Q: What does DFT-HSE06 give for Ca2RhAgGa (Imm2)?
A: The elastic Debye temperature is 258.6 K.

Task: estimate the DFT-HSE06 result for TiAg4Te4 (I-42m).
Answer: elastic Debye temperature 155.8 K

Q: What does DFT-PBEsol give for AlIn2Hf (I-4m2)?
A: The elastic Debye temperature is 312.8 K.

Q: What does DFT-PBEsol give for TiLa2CaO6 (C2/m)?
A: The elastic Debye temperature is 420.0 K.

Q: What does MACE-MPA-0+D3(BJ) (machine-learned potential) give for BaSb2O6 (C2/m)?
A: The elastic Debye temperature is 359.8 K.

Q: What does DFT-HSE06 give for HgNi4Sb (C2/m)?
A: The elastic Debye temperature is 243.8 K.

Task: estimate the rev-vdW-DF2 result for MgSr2S3 (P-3m1).
Answer: elastic Debye temperature 358.0 K

Task: estimate the DFT-PBEsol result for Ga3CuP2Se2 (P-4m2).
Answer: elastic Debye temperature 342.5 K

Q: What does DFT-PBEsol give for SnZnAg2 (Cmmm)?
A: The elastic Debye temperature is 147.8 K.

Task: estimate the DFT-PBEsol result for ordered Cd0.25Hg0.25Zn0.5S (R3m).
Answer: elastic Debye temperature 246.7 K

Task: estimate the SevenNet-0 (machine-learned potential) result for Cu4PbBaO6 (C2/m).
Answer: elastic Debye temperature 313.8 K

Task: estimate the DFT-PBEsol result for ordered Mg0.25Zn0.75F2 (Immm).
Answer: elastic Debye temperature 435.8 K

Q: What does DFT-PBEsol give for CuInSSe (Cc)?
A: The elastic Debye temperature is 253.9 K.

Q: What does HISS give for YScSb2O8 (I-4m2)?
A: The elastic Debye temperature is 458.5 K.

Q: What does HISS give for Cu2MgAu (P4/mmm)?
A: The elastic Debye temperature is 278.5 K.

Q: What does DFT-r2SCAN give for MgGe2 (R-3m)?
A: The elastic Debye temperature is 322.6 K.

Task: estimate the DFT-PBEsol result for ordered MoGe0.25Si1.75 (Pmm2).
Answer: elastic Debye temperature 725.4 K

Q: What does DFT-PBEsol give for CuKS (P-6m2)?
A: The elastic Debye temperature is 342.9 K.

Task: estimate the DFT-PBEsol result for NiNbGe (F-43m).
Answer: elastic Debye temperature 401.7 K

Q: What does PET-MAD-S 1.6 (machine-learned potential) give for Ga2CaSe4 (Cccm)?
A: The elastic Debye temperature is 236.6 K.

Task: estimate the DFT-PBEsol result for MoTiV2Si4 (Pm).
Answer: elastic Debye temperature 536.3 K

Task: estimate the DFT-PBEsol result for ordered Ba0.2Ca0.8O (C2/m).
Answer: elastic Debye temperature 509.9 K

Task: estimate the PET-OMAD-S (machine-learned potential) result for GaBP2 (Pmc21).
Answer: elastic Debye temperature 587.0 K

Q: What does SevenNet-l3i5 (machine-learned potential) give for Ba2SbAsO7 (Imma)?
A: The elastic Debye temperature is 467.6 K.

Task: estimate the DFT-PBEsol result for InAgAuPd (I-4m2).
Answer: elastic Debye temperature 203.8 K

Q: What does DFT-PBEsol give for SnCuSbTe (R3m)?
A: The elastic Debye temperature is 197.2 K.

Q: What does DFT (LDA) give for CrSn2 (I4/mmm)?
A: The elastic Debye temperature is 344.5 K.

Q: What does DFT-r2SCAN give for HfSiC2 (P63mc)?
A: The elastic Debye temperature is 421.9 K.

Q: What does DFT-PBEsol give for HfTiW6 (Cmmm)?
A: The elastic Debye temperature is 290.1 K.

Task: estimate the DFT-PBEsol result for AlNiRuMg (F-43m).
Answer: elastic Debye temperature 508.4 K

Q: What does DFT-HSE06 give for Al5TaTi2 (Pmm2)?
A: The elastic Debye temperature is 531.3 K.

Task: estimate the DFT (LDA) result for NbAlSrBaO6 (F-43m).
Answer: elastic Debye temperature 631.4 K